Simulation summary

crystal & space group & system & functional & remark & average electron effective mass [m_e] \\
\hline
SO2Cl2 & Fdd2 & at a pressure of 2 GPa & HSE06+D3 & - & 1.51 \\
ReLaK2N4 & I-4 & - & DFT-HSE06 & doubtful: it relaxed to a cell whose proportions differ from the given one's by over 8% & 0.87 \\
C10H2F4O2Se & P-1 & - & r²SCAN+rVV10 & - & 1.06 \\
MgSb2O6 & P-42_1m & - & HLE17 & - & 0.24 \\
TlNO2 & P3_121 & (0001) biaxial strain, ε = +2.4% & optB88-vdW & - & 1.20 \\
SnSr2S3 & C2/c & - & DFT-HSE06 & - & 0.38 \\
Al6ScBN8 & P3m1 & - & rev-vdW-DF2 & - & 1.17 \\
Ba2AsBr & R-3m & - & DFT-PBEsol & - & 0.43 \\